DFT results

compound, space group, system, theory, remark, result
Nb2W3Mo2, R-3m, -, DFT-HSE06, -, density of states within about 0.4 eV of the Fermi level 0.375 states/eV per atom
florenskyite (TiFeP), -, "(001) facet, d_slab = 13.4 Å", PET-OMat-S (machine-learned potential), -, surface energy 2.43 J/m2
V3Cr3Pd2, R32, -, rev-vdW-DF2, doubtful, formation energy 0.03 eV/atom
CaSc4Se5, C2/m, -, DFT-HSE06, -, density of states within about 0.4 eV of the Fermi level 0.335 states/eV per atom
RuCuAl3, I4mm, -, DFT-PBEsol, without LO-TO splitting, highest zone-center phonon 428 cm-1
Ba2CN2I2, C2/m, "neutral I-on-C antisite, 28-atom cell", DFT-PBEsol, -, net spin moment of the cell 1 μB; largest spin moment on one atom 0.271 μB
BaZn2Al5, Immm, "(010) surface, 11.0 Å film", DFT-PBEsol, -, surface energy 0.94 J/m2
NbW3MoC5, P3m1, -, DFT-PBEsol, -, density of states within about 0.4 eV of the Fermi level 0.300 states/eV per atom